Simulation summary

We ran HSE06 on a Si dangling bond (backed by two Si and one Ge, a centre of the Pb family) with B in place of the Si near the interface of Si0.5Ge0.5(001)/SiO2 interface with Si0.5Ge0.5 pseudomorphically strained to Si (d_int = 0.9 Å (in Si0.5Ge0.5, from interface #1)) (remark: one site in one model; this method missed its lab check) and found that its defect transition level (0/-1) above EV of Si0.5Ge0.5 is 0.64 eV.
When V_Ge near the interface of a pseudomorphic Si0.5Ge0.5 epilayer on Si(001) (7.8 Å deep in Si0.5Ge0.5 from interface 1, site coordinated by 2 Ge and 2 Si) is calculated with r2SCAN (remark: one site in one model; a nearby site is lower; a lower state of another sort isn't counted; the same calculation in HSE06 missed its lab check), the defect transition level (0/-1) above EV of Si0.5Ge0.5 is 0.13 eV and the defect transition level (-1/-2) above EV of Si0.5Ge0.5 is 0.26 eV.
We ran HSE06 on interstitial hydrogen close to the interface of a HfO2/SiO2 bilayer on (001)-oriented Si0.5Ge0.5 biaxially strained to the Si lattice constant (0.3 Å into the Si0.5Ge0.5 from interface 1, the upper (001) face of Si0.5Ge0.5 against SiO2, bonded to 1 Ge + 1 Si at charge +1, bonded to 1 Si at charge -1) (remark: one site in one model; a metastable level; a lower state of another sort isn't counted; this method missed its lab check) and found that its defect transition level (0/-1) above EV of Si0.5Ge0.5 is 0.21 eV, its depth of the (0/-1) level below the Si0.5Ge0.5 conduction band minimum is 0.53 eV, its ε(0/-1) − E_VBM, a-SiO2 is 4.70 eV, its (0/-1) charge transition level below the CBM of amorphous SiO2 is 2.77 eV, its ε(0/-1) − E_VBM, a-HfO2 is 3.92 eV and its (0/-1) charge transition level below the CBM of amorphous HfO2 is 1.64 eV.